{"compound": "Ti6CuAl", "space_group": "P-6m2", "system": "neutral Ti vacancy (site 2 of 2), 24-atom cell", "method": "HSE06", "density of states within about 0.4 eV of the Fermi level [states/eV per atom]": 0.825}
{"compound": "NbPdSi", "space_group": "Pnma, No. 62", "system": "substitutional Li impurity at the Si site (Li(Si)), dopant: Li, 25%", "method": "PBEsol", "density of states within about 0.4 eV of the Fermi level [states/eV per atom]": 0.550}
{"compound": "Ca6S5", "space_group": "C2/m", "method": "PET-MAD-S 1.6+D3(BJ) (machine-learned potential)", "lowest optical phonon at the zone centre (negative if imaginary) [cm⁻¹]": 136.5}
{"compound": "MgCd2ZnTe4", "space_group": "Pmm2", "system": "neutral Mg vacancy, 32-atom cell", "method": "r2SCAN", "mean outward shift of the defect site's first shell of neighbours [Å]": -0.199, "largest shift of a host atom [Å]": 0.239}
{"compound": "Mn2GeI6", "space_group": "P-31m", "system": "sheet, 2 layers", "method": "LDA (VWN)", "remark": "not the ground state", "computed band gap [eV]": 1.28}
{"compound": "In2CoNiSb2", "system": "slab model of the (11-20) surface, ~9 Å thick ({110} of the parent cubic lattice)", "method": "WC", "density of states within about 0.2 eV of the Fermi level [states/eV per atom]": 0.648}
{"compound": "TiMoAlN", "space_group": "P-3m1, No. 164", "system": "neutral Mo vacancy (V(Mo)), 32-atom supercell, referenced to the pure elements", "method": "PBEsol", "formation energy [eV]": 0.50}
{"compound": "SrCaMgPBi", "space_group": "Cmc2_1, No. 36", "method": "PBEsol+D3", "remark": "doubtful: it includes the strain energy of another functional's geometry", "formation energy [eV per atom]": -1.01}